Task: estimate the vdW-DF-C09 result for ZrTaSi2Te2 (#74).
Answer: density of states within about 0.4 eV of the Fermi energy 0.333 states/eV per atom

Task: estimate the r2SCAN+rVV10 result for LuScAu2O6 (#10) (on the lattice of ScGaAu2O6).
Answer: calculated direct gap Eg,dir 1.136 eV